DFT results

FrHCl2 in Immm by r²SCAN+rVV10 -> Bader partial charge averaged over Fr sites 0.90 e, Bader partial charge averaged over H sites 0.41 e, Bader partial charge averaged over Cl sites -0.65 e
C11H15N3O4S in P-1 by r²SCAN+rVV10 -> Bader partial charge averaged over C sites 0.18 e, Bader partial charge averaged over H sites 0.07 e, Bader partial charge averaged over O sites -0.94 e, Bader partial charge averaged over N sites -0.81 e, Bader partial charge averaged over S sites 3.21 e
C9H4I2OS2 in P21/c by r²SCAN+rVV10 -> Bader partial charge averaged over C sites -0.05 e, Bader partial charge averaged over H sites 0.13 e, Bader partial charge averaged over O sites -1.19 e, Bader partial charge averaged over S sites 0.34 e, Bader partial charge averaged over I sites 0.23 e
Al2CuSe4 in P-42m by DFT-r2SCAN -> Bader partial charge averaged over Cu sites 0.51 e, Bader partial charge averaged over Al sites 2.21 e, Bader partial charge averaged over Se sites -1.23 e